| Crystal | Case | Theory | Remark | ΔE_stack w.r.t. AbbA BccB [meV per unit cell] | Interlayer distance between facing atomic planes [Å] |
|---|---|---|---|---|---|
| parallel bilayer of GaSe-type AlS in AbbA AbbA stacking | stacking order: bottom → top, anions: uppercase | r²SCAN+rVV10 | not checked against measurements | 55.95 | 3.842 |
| parallel bilayer of GaSe-type InTe midway between AbbA BccB and AbbA CaaC stacking | stacking order: bottom → top, anions: uppercase | rev-vdW-DF2 | not checked against measurements; sensitive to the choice of valence shells | 25.04 | 3.401 |